## tetragonal SnHg<sub>3</sub>Se<sub>4</sub> (#121), uniaxial strain ε = +2% along [100]
HSE06 results
c-axis length: 12.53 Å
mass per unit volume: 6.785 g/cc
nearest-neighbor distance averaged over all atoms: 2.715 Å
shortest Sn–X distance (X in the first shell): 2.883 Å
maximum distance from Sn to its first-shell neighbors: 2.883 Å
average lateral strain: -0.876 %

## trigonal ScInAlN<sub>3</sub> (#156), uniaxial strain ε = -2.4% along [0001]
PBEsol results
average volume per atom: 13.2 Å³/atom

## trigonal Ta<sub>2</sub>TiSi<sub>2</sub>C<sub>5</sub> (#156), P3m1 site ordering, fraction of unlike pairs = 40%
PBEsol results
density of states within about 0.4 eV of the Fermi energy: 0.261 states/eV per atom
energy measured from that of the P3m1 ordering with an unlike-pair fraction of 20%: 39.62 meV/atom

## PtPdAgIn (Pmmm)
optB86b-vdW results
calculated band gap: 0.00 eV

## V3S2Te4 (P3m1), spins alternating (11-20) planes
LDA results
net spin moment: 0.00 μB per atom

## RaAs2O6 (P-31m), +2.4% uniaxial strain along [1-100]
TPSS results
calculated band gap: 3.52 eV

## monoclinic Pt<sub>16</sub>BiP (#12)
PBEsol results
density of states within about 0.4 eV of the Fermi energy: 0.946 states/eV per atom
isotropic shear modulus μ (Hill approximation): 37.51 GPa
isotropic Young's modulus in the Voigt–Reuss–Hill (VRH) scheme: 106.7 GPa
ν (Hill average): 0.422
longitudinal sound velocity v<sub>l</sub> (polycrystalline): 3.751 km/s
polycrystalline transverse sound velocity: 1.374 km/s

## cubic CsPbBr3 (Pm-3m), -4.5% uniaxial strain along [001]
PBEsol results
calculated minimum direct band gap: 1.093 eV

## tetragonal TiMn<sub>2</sub>Fe<sub>5</sub> (#139), ε<sub>biax</sub> = -3% in the (001) plane
PBEsol results
remark: doubtful: it relaxed to a cell whose proportions differ from the given one's by over 8%
calculated band gap: 0.00 eV

## Ba2Zn2Pb (C2/c)
PBEsol results
minimum optical phonon frequency ω<sub>min</sub> at the Γ point (imaginary modes negative): 38.50 cm⁻¹

## SrCu2GeSb2 (P-3m1), +2% biaxial strain in the (0001) plane, other dimensions held
HSE06 results
calculated band gap: 0.00 eV

## tetragonal ordered LiMg<sub>0.5</sub>Cd<sub>0.5</sub>Sb (#115), lattice parameters set to Li<sub>2</sub>MgCdBi<sub>2</sub> values
r²SCAN results
directionally averaged hole effective mass (harmonic mean): 0.201 m₀
isotropic shear modulus μ (Hill approximation): 24.74 GPa
isotropic Young's modulus in the Voigt–Reuss–Hill (VRH) scheme: 58.17 GPa
elastic tensor component C<sub>11</sub>: 64.77 GPa
elastic tensor component C<sub>12</sub>: 9.46 GPa

## ZnBeSeTe (P3m1)
HSE06 results
calculated band gap: 2.09 eV

## monoclinic TaAl<sub>6</sub> (#12)
PBEsol results
minimum optical phonon frequency ω<sub>min</sub> at the Γ point (imaginary modes negative): 107.3 cm⁻¹

## Zr2VRh3 (Immm)
PBEsol results
average volume per atom: 16.3 Å³/atom

## trigonal Ba<sub>6</sub>NiCu (#163)
PET-OMat-S (machine-learned potential) results
E<sub>form</sub>: 0.01 eV/atom

## tetragonal Si<sub>5</sub>C<sub>3</sub> (#115), P = 1.5 GPa
vdW-DF-C09 results
calculated band gap: 0.00 eV

## rhombohedral TiAlO3 (R-3, no. 148), +1% equibiaxial strain in (0001)
r²SCAN results
out-of-plane strain normal to (0001): -0.741 %

## orthorhombic WTeO<sub>6</sub> (#65)
PBE0@PBE results
calculated band gap: 3.57 eV

## Bi4P2Se3 (P-3m1), on the lattice of Bi4As2Se3
HSE06+D3 results
calculated minimum direct band gap: 0.827 eV

## CoAl5 (P-62m)
SevenNet-0 (machine-learned potential) results
average volume per atom: 14.5 Å³/atom

## hexagonal Ga<sub>2</sub>ScB<sub>3</sub>N<sub>6</sub> (#189)
PET-OMat-S+D3(BJ) (machine-learned potential) results
remark: doubtful: it relaxed to a cell whose proportions differ from the given one's by over 8%
average volume per atom: 13.0 Å³/atom

## 1T-VS2 (P-3m1), at 1.5 GPa
LDA results
density of states within about 0.2 eV of the Fermi energy: 0.666 states/eV per atom
Fermi velocity averaged over the Fermi surface: 3.539 10⁵ m/s

## monoclinic Ca<sub>4</sub>SbBr<sub>5</sub> (#12), uniaxial strain ε = +3% along [010]
HISS results
conduction-band effective mass: 0.49 m₀

## ScBr2I (C2/m), +2.4% biaxial strain in the (001) plane, other dimensions held
HSE06+D3 results
remark: doubtful
conduction-band effective mass: 1.61 m₀

## trigonal WTi<sub>2</sub>SiC<sub>4</sub> (#156)
WC results
density of states within about 0.2 eV of the Fermi energy: 0.331 states/eV per atom

## Hf3NiCo2 (P-3m1)
PBEsol results
density of states within about 0.4 eV of the Fermi energy: 0.944 states/eV per atom
spin polarization near E<sub>F</sub>: -0.51 %
maximum atom-resolved spin moment: 0.448 Bohr magnetons

## Ba3MgTa2O9 (P-3m1), at 9 GPa
HLE17 results
conduction-band effective mass: 0.85 m₀

## tetragonal Ba<sub>2</sub>IrRhSb<sub>2</sub>F<sub>2</sub> (#115)
PET-MAD-S 1.6 (machine-learned potential) results
E<sub>form</sub>: -2.02 eV/atom

## tetragonal Ni<sub>5</sub>Mn<sub>2</sub>Sb (#139)
SevenNet-0 (machine-learned potential) results
remark: doubtful: it relaxed to a cell whose proportions differ from the given one's by over 8%
minimum optical phonon frequency ω<sub>min</sub> at the Γ point (imaginary modes negative): 75.87 cm⁻¹

## ordered W0.5Mo0.5AsBr (P3m1)
HSE06+D3(BJ) results
calculated minimum direct band gap: 1.535 eV

## tetragonal TiMnIrNi (#131)
r2SCAN+rVV10 results
net spin moment: 0.96 μB per atom